First-principles data

- AlN [F-43m]: vdW-DF2 TO phonon frequency at Γ 621 1/cm [expt.: zone-centre TO phonon = 655 cm⁻¹ (zincblende)]
- chalcopyrite CuGaS2 [I-42d]: r²SCAN (remark: the highest polar mode's) TO phonon frequency at Γ 362 1/cm
- ErPO4 [I41/amd]: r²SCANh (remark: the highest polar mode's) TO phonon frequency at Γ 1082 1/cm
- Co3O4 [Fd-3m]: revPBE+D3 (remark: D3 may have made this false; the highest polar mode's) TO phonon frequency at Γ 605 1/cm
- Li2GeO3 [Cmc21]: HSE (remark: the highest polar mode's) TO phonon frequency at Γ 820 1/cm
- hübnerite (MnWO4): B3LYP (remark: the highest polar mode's) TO phonon frequency at Γ 852 1/cm
- rock-salt TiN [Fm-3m]: r²SCAN+D3 TO phonon frequency at Γ 537 1/cm
- 1T-ZrS2 [P-3m1]: GGA-PBE (remark: the highest polar mode's) TO phonon frequency at Γ 319 1/cm
- Ba2CuTeO6 [C2/m]: GGA-PBE (remark: it relaxed far from the starting structure; the highest polar mode's) TO phonon frequency at Γ 628 1/cm
- rock-salt NaCl: B3LYP TO phonon frequency at Γ 148 1/cm [expt.: zone-centre TO phonon = 165 cm⁻¹ (rock salt)]
- geikielite (MgTiO3) [R-3]: r²SCAN+D4 (remark: the highest polar mode's) TO phonon frequency at Γ 718 1/cm
- 1T-ZrSe2 [P-3m1]: RPBE (remark: it relaxed far from the starting structure; the highest polar mode's) TO phonon frequency at Γ 239 1/cm
- tetragonal spinel Mn3O4: PBE0 (remark: the highest polar mode's) TO phonon frequency at Γ 611 1/cm
- rock-salt RbF [Fm-3m]: rVV10 TO phonon frequency at Γ 165 1/cm [expt.: zone-centre TO phonon = 154 cm⁻¹ (table mostly at 300 K)]
- chalcopyrite AgGaS2 [I-42d]: BLYP (remark: the highest polar mode's) TO phonon frequency at Γ 308 1/cm
- cubic spinel CdCr2O4: PBEsol+U, on the crystal relaxed again in that (remark: the highest polar mode's) TO phonon frequency at Γ 589 1/cm
- monoclinic NiWO4: r²SCAN+D3 (remark: the highest polar mode's) TO phonon frequency at Γ 853 1/cm
- diamond-cubic Ge: vdW-DF-cx TO phonon frequency at Γ 286 1/cm, ν_LO(Γ) 286 1/cm [expt.: zone-centre TO phonon = 298 cm⁻¹, zone-centre LO phonon = 300 cm⁻¹ (298 K, Raman)]
- ilmenite NiTiO3: revPBE (remark: the highest polar mode's) TO phonon frequency at Γ 627 1/cm
- Ruddlesden-Popper Sr2TiO4 [I4/mmm]: r²SCAN (remark: the highest polar mode's) TO phonon frequency at Γ 546 1/cm
- cubic BN: PBE0 TO phonon frequency at Γ 1082 1/cm [expt.: zone-centre TO phonon = 1056 cm⁻¹ (cubic, polycrystal, 300 K, Raman)]
- rock-salt KI: revPBE+D3 TO phonon frequency at Γ 105 1/cm [expt.: zone-centre TO phonon = 101.8 cm⁻¹ (300 K)]
- Cs2HfF6 [P-3m1]: revPBE (remark: the highest polar mode's) TO phonon frequency at Γ 432 1/cm
- chalcopyrite ZnGeP2 [I-42d]: RPBE (remark: the highest polar mode's) TO phonon frequency at Γ 364 1/cm